PBE gives Co3Ti3Si2Ge (P-6, No. 174) (biaxial ε∥ = +1%, (0001) plane) a strain normal to the (0001) plane of -1.055 %.
PBEsol gives NbAlCr2Se6 (R3, No. 146) (biaxial ε∥ = +1.5%, (0001) plane) a strain normal to the (0001) plane of -1.562 %.
PBEsol predicts that PbSbAsO6 (P312) (-1.2% biaxial strain in the (0001) plane) has a strain normal to the (0001) plane of 1.263 %.
PBEsol gives Zn17Lu2 (R-3m, No. 166) (biaxial ε∥ = +2.4%, (0001) plane) a strain normal to the (0001) plane of -1.219 %.
PBEsol predicts that HgZnTe2 (R3m) (+2.4% biaxial strain in the (0001) plane) has a strain normal to the (0001) plane of -1.716 %.
PBEsol gives Mn2CaSb2 (P-3m1, No. 164) (biaxial ε∥ = -2.4%, (0001) plane) a strain normal to the (0001) plane of 2.250 %.
PBE predicts that MoWN2 (P3m1, No. 156) (biaxial ε∥ = +1.5%, (0001) plane) has a strain normal to the (0001) plane of -0.941 %.
PBE+D3(BJ) gives MoWSe4 (P-3m1, No. 164) (biaxial ε∥ = +4.5%, (0001) plane) a strain normal to the (0001) plane of -1.673 %.
PBE predicts that NbTaNa2O6 (R3, No. 146) (biaxial ε∥ = -3%, (0001) plane) has a strain normal to the (0001) plane of 2.307 %.
PBE+D3(BJ) gives CuSbPCl (P3m1, No. 156) (biaxial ε∥ = -2.25%, (0001) plane) (remark: doubtful) a strain normal to the (0001) plane of 2.347 %.
PBE gives GaAl5P6 (P31m, No. 157) (biaxial ε∥ = +1.6%, (0001) plane) a strain normal to the (0001) plane of -0.717 %.
PBEsol gives Co9Mo (P-6m2, No. 187) (biaxial ε∥ = -1.6%, (0001) plane) a strain normal to the (0001) plane of 1.000 %.
PBE gives AgCuCl2 (P3m1) (+2.4% biaxial strain in the (0001) plane) a strain normal to the (0001) plane of -2.291 %.
PBE+D3(BJ) predicts that InCuI4 (P-3m1, No. 164) (biaxial ε∥ = +2.4%, (0001) plane) has a strain normal to the (0001) plane of -2.500 %.
PBEsol gives RuLiN (P63mc, No. 186) (biaxial ε∥ = +1.6%, (0001) plane) a strain normal to the (0001) plane of -1.536 %.
rev-vdW-DF2 predicts that SnPbI4 (R-3m, No. 166) (biaxial ε∥ = +1%, (0001) plane) has a strain normal to the (0001) plane of -0.921 %.
PBE predicts that Co3RhSi4 (R3, No. 146) (biaxial ε∥ = +2.4%, (0001) plane) has a strain normal to the (0001) plane of -1.743 %.
rev-vdW-DF2 gives PbBrI (R3m, No. 160) (biaxial ε∥ = +2.4%, (0001) plane) a strain normal to the (0001) plane of -2.882 %.
r2SCAN gives CsBiRe2O8 (P-3m1) (-3% biaxial strain in the (0001) plane) a strain normal to the (0001) plane of 4.218 %.
PBEsol gives Ti2NbN3 (P-3m1) (+2.4% biaxial strain in the (0001) plane) a strain normal to the (0001) plane of -1.995 %.
LDA gives Sc2In2GaN5 (R3m) (+0.75% biaxial strain in the (0001) plane) a strain normal to the (0001) plane of -0.416 %.
PBEsol gives Ag2Mg2CO (R3m) (+0.8% biaxial strain in the (0001) plane) a strain normal to the (0001) plane of -0.721 %.
rev-vdW-DF2 predicts that WSnTe4 (P-6m2, No. 187) (biaxial ε∥ = -1.5%, (0001) plane) has a strain normal to the (0001) plane of 0.742 %.
PBEsol gives 4H-silicon carbide (P63mc, No. 186) (biaxial ε∥ = -3%, (0001) plane) a strain normal to the (0001) plane of 0.673 %.